{"formula": "Ca1 Fe1 Ir1 P2", "sg": "I-4m2", "case": "(100) surface, 3.9 Å thick film", "xc": "LDA", "remark": "doubtful: it includes the strain energy of another functional's geometry", "surface energy per unit area [J/m^2]": 1.97}